Within PBEsol, a (001) thin film of Y$_4$Ga$_2$N (approximately 15 Å thick, indexed in the ordered unit cell, with Sc on the outermost Y sites) is found to have a mean nearest-neighbour distance of 2.480 Å, a z$_{max}$ − z$_{min}$ of the atomic positions of 11.73 Å and a nearest-neighbour separation between a substitutional atom and the host film of 2.096 Å.